{"formula": "ordered Hf0.5Zr0.5O2", "sg": "P2_1", "case": "Li at the Hf position (LiHf), an ordered alloy", "xc": "DFT (r2SCAN)", "shortest Li–O bond length, q = 0 [angstrom]": 1.90, "distance of the Li atom from the lattice site, charge 0 [angstrom]": 0.43}
{"formula": "Pb2ZrTiO6", "sg": "R3m", "case": "Li on Zr's site", "xc": "DD-RSH-CAM", "shortest Li–O bond length, q = +3 [angstrom]": 2.06, "distance of the Li atom from the lattice site, charge +3 [angstrom]": 0.19, "shortest Li–O bond length, q = +2 [angstrom]": 1.99, "distance of the Li atom from the lattice site, charge +2 [angstrom]": 0.48, "shortest Li–O bond length, q = +1 [angstrom]": 1.93, "distance of the Li atom from the lattice site, charge +1 [angstrom]": 0.46}